Calculated properties

We ran HSE06-D3(BJ)//r2SCAN+rVV10 on the etch step (*O)SiF3 + CF3(g) → *O• + SiF3(CF3)(g) (CF3• breaking the last Si-O back bond, from the Si side; once the site has reacted with 2 HF) on F-terminated α-cristobalite SiO2(101) (4.9 F nm⁻²) (1.63 nm² surface cell) (remark: not checked against measurements) and found that its E_ads of the reactant (negative if bound) is -0.10 eV, its E(separated products) − E(separated reactants) is 2.67 eV, its ΔE_rxn from isolated reactants to adsorbed products (before desorption) is 2.30 eV and its energy required to desorb the volatile reaction product is 0.37 eV.